Computed values

At the transition-state theory on HSE06-D3(BJ)//r2SCAN+rVV10 with a ωB97M-V cluster correction level, the reaction O-H* + InMe3 → O-InMe2* + CH4 (first ligand exchange) on dried amorphous SiO2, with strained, exposed Si and 1.4 free OH per nm² (1.45 nm² cell) (remark: r2SCAN+rVV10 missed its lab check on barriers; may bind too strongly, as part of the slab is held; one patch of a glass that a learned potential made) shows a log10 of the rate constant of crossing the barrier in s⁻¹ (from the adsorbed state, 100 °C) of 4.6, a log10 of the rate constant of crossing the barrier in s⁻¹ (from the adsorbed state, 200 °C) of 6.2, a log10 of the rate constant of crossing the barrier in s⁻¹ (from the adsorbed state, 300 °C) of 7.2 and a log10 of the rate constant of crossing the barrier in s⁻¹ (from the adsorbed state, 400 °C) of 7.9.